formula, symmetry, case, method, result
monoclinic NbTeI, C2/m, "scheme: MBD-FI, parts: layers", HSE06 without dispersion (on r2SCAN+D4's structures), exfoliation energy in HSE06 without a dispersion term -0.9 meV/Å²
Ta3AsS6, P63/mcm, -, PBEsol, formation energy -0.90 eV per atom
tetragonal Sc4CoNi4Si, P4/m, -, r2SCAN, formation energy -0.45 eV per atom
Y5Ni2, C2/c, "(11-1) surface, no spin", r2SCAN, work function 3.01 eV
trigonal InSb2Se6, P-31m, (10-12) facet, r2SCAN+rVV10, work function 5.60 eV
Hf9C6As4, P-3m1, -, r2SCAN, shear modulus 114 GPa; Young's modulus 284 GPa
orthorhombic TlNbO3 (thallium metaniobate), Amm2, (011) facet, r2SCAN, surface energy 0.42 J/m²
PrPtSb, P-6m2, -, r2SCAN, volume 25.0 Å³ per atom